First-principles data

Within PBEsol ΔSCF on r2SCAN+rVV10 geometries, an As atom (bonded to 3 Cu of the surface) of reacted AsCl3 (split into As (on Cu) and 3 × Cl (on Cu)) on bare Cu(111) (coverage 1.14 per nm²) (remark: not checked against measurements; other products may be lower) is found to have a core-level As 3d5/2 binding-energy shift (relative to As bonded to 3 Cl in gaseous AsCl3, after adding the adsorbate-free surface's work function) of -6.16 eV.